First-principles data

C₅H₇ClNO₄PZn (space group P2₁/c, #14); r²SCAN+rVV10; shortest H–O distance: 1.00 angstrom; shortest N–H distance: 1.04 angstrom; shortest H–C distance: 1.08 angstrom; shortest P–O distance: 1.52 angstrom; shortest Zn–O distance: 1.91 angstrom; shortest Zn–Cl distance: 2.23 angstrom
Sc4Ru2CuGa (space group R-3m); r2SCAN meta-GGA; shortest Sc–Cu distance: 2.75 angstrom; shortest Sc–Ru distance: 2.78 angstrom; shortest Sc–Ga distance: 2.82 angstrom
PbMn₅Br₁₂ (space group C2/m, #12); r²SCAN+U+rVV10; shortest Mn–Br distance: 2.70 angstrom; shortest Pb–Br distance: 2.99 angstrom
Sc₅NiAu₄ (space group P4/mmm, #123); r2SCAN meta-GGA; shortest Sc–Ni distance: 2.79 angstrom; shortest Sc–Au distance: 2.91 angstrom
Cu₉Au₂Ge (space group P4/mmm, #123); r2SCAN meta-GGA; Cu–Cu nearest-neighbor distance: 2.57 angstrom; shortest Cu–Ge distance: 2.57 angstrom; shortest Cu–Au distance: 2.63 angstrom
Y₃Sc₂S₇ (space group Cm, #8); r2SCAN meta-GGA; shortest Sc–S distance: 2.54 angstrom; shortest Y–S distance: 2.66 angstrom
NaLiFeI₅ (space group C2/c, #15); r²SCAN+U+rVV10; shortest Fe–I distance: 2.55 angstrom; shortest Li–I distance: 2.73 angstrom; shortest Na–I distance: 3.07 angstrom
Ca₂Pt₃Zn₄In (space group P4̄m2, #115); r2SCAN meta-GGA; shortest Pt–Zn distance: 2.48 angstrom; shortest Zn–In distance: 2.68 angstrom; shortest Ca–Pt distance: 3.09 angstrom
SrPdO(AsO₄) (space group C2/c, #15); r2SCAN meta-GGA; shortest As–O distance: 1.68 angstrom; shortest Pd–O distance: 1.89 angstrom; shortest Sr–O distance: 2.58 angstrom
LaIr3Ga4 (space group P4/mmm); r2SCAN meta-GGA; shortest Ir–Ga distance: 2.54 angstrom; shortest La–Ir distance: 3.23 angstrom
Na₂MnSn₂S₆ (space group C2/m, #12); r2SCAN meta-GGA; shortest Sn–S distance: 2.55 angstrom; shortest Mn–S distance: 2.58 angstrom; shortest Na–S distance: 2.87 angstrom
ordered Sr₀.₅Ca₀.₅ (space group P4/mmm, #123); r2SCAN meta-GGA; shortest Sr–Ca distance: 4.12 angstrom
Cs3CaPb2Cl9 (space group P-3m1); r²SCAN+rVV10; shortest Ca–Cl distance: 2.68 angstrom; shortest Pb–Cl distance: 2.81 angstrom; shortest Cs–Cl distance: 3.91 angstrom
Cs₂Mn₃PuF₁₂ (space group C2/m, #12); r²SCAN+U; shortest Mn–F distance: 2.01 angstrom; shortest Pu–F distance: 2.26 angstrom; shortest Cs–F distance: 3.12 angstrom
Ce₃CmV₄O₁₆ (space group C222, #21); r²SCAN+U; shortest V–O distance: 1.71 angstrom; shortest Cm–O bond length: 2.40 angstrom; shortest Ce–O distance: 2.42 angstrom
PaPuGe₂O₈ (space group I4̄m2, #119); r2SCAN meta-GGA; shortest Ge–O distance: 1.75 angstrom; shortest Pa–O distance: 2.27 angstrom; shortest Pu–O distance: 2.33 angstrom
Ba6PtCu (space group R-3); r2SCAN meta-GGA; shortest Ba–Pt distance: 3.15 angstrom; shortest Ba–Cu distance: 3.28 angstrom
KTa(AsO₄)₂ (space group C2/m, #12); r2SCAN meta-GGA; shortest As–O distance: 1.62 angstrom; shortest Ta–O distance: 1.94 angstrom; shortest K–O distance: 2.84 angstrom
BaCaMgSbP (space group Cmc21); r²SCAN+rVV10; shortest Mg–P distance: 2.61 angstrom; shortest Ca–P distance: 2.85 angstrom; shortest Mg–Sb distance: 2.90 angstrom; shortest Ba–P distance: 3.17 angstrom
SrCuCo₂F₈ (space group Cmmm, #65); r²SCAN+U; shortest Cu–F distance: 1.94 angstrom; shortest Co–F distance: 2.03 angstrom; shortest Sr–F distance: 2.36 angstrom
Y₆PtP₂Se₃ (space group C2/m, #12); r2SCAN meta-GGA; shortest Y–P distance: 2.78 angstrom; shortest Y–Pt distance: 2.79 angstrom; shortest Y–Se distance: 2.89 angstrom
LiBi₂TaS₆ (space group R3, #146); r2SCAN meta-GGA; shortest Ta–S distance: 2.36 angstrom; shortest Li–S distance: 2.51 angstrom; shortest Bi–S distance: 2.69 angstrom
YPt₃Cu₂ (space group P6/mmm, #191); r2SCAN meta-GGA; shortest Pt–Cu distance: 2.55 angstrom; shortest Y–Cu distance: 3.09 angstrom
LaNiSnSi (space group Cmcm, #63); r2SCAN meta-GGA; shortest Ni–Si distance: 2.37 angstrom; shortest Ni–Sn distance: 2.57 angstrom; shortest La–Si distance: 3.13 angstrom
LaSc3Au2 (space group Pmc21); r2SCAN meta-GGA; shortest Sc–Au distance: 2.70 angstrom; shortest La–Au distance: 3.03 angstrom
Cu2Ni3Se8 (space group C2/m); r2SCAN meta-GGA; shortest Ni–Se distance: 2.38 angstrom; shortest Cu–Se distance: 2.43 angstrom
TiTa₃N₄ (space group Pm3̄m, #221); r2SCAN meta-GGA; shortest Ta–N distance: 2.18 angstrom; shortest Ti–N distance: 2.18 angstrom
Eu₂GdUO₆ (space group Fm3̄m, #225); r²SCAN+U; shortest U–O distance: 2.13 angstrom; shortest Gd–O distance: 2.23 angstrom; shortest Eu–O distance: 3.08 angstrom
Sc₄Mo₂Ga₃C₃ (space group C2/c, #15); r2SCAN meta-GGA; shortest Mo–C distance: 2.07 angstrom; shortest Sc–C distance: 2.27 angstrom; Ga–Ga nearest-neighbor distance: 2.62 angstrom
C19H19NO (space group Cc); r²SCAN+rVV10; shortest C–H distance: 1.08 angstrom; shortest C–N distance: 1.33 angstrom; shortest C–O distance: 1.37 angstrom; C–C nearest-neighbor distance: 1.39 angstrom
ScZn2In (space group Ama2); r2SCAN meta-GGA; Zn–Zn nearest-neighbor distance: 2.70 angstrom; shortest Zn–In distance: 2.83 angstrom; shortest Sc–Zn distance: 2.89 angstrom
Lu₂ThS₃ (space group P3̄m1, #164); r2SCAN meta-GGA; shortest Lu–S distance: 2.63 angstrom; shortest Th–S distance: 2.90 angstrom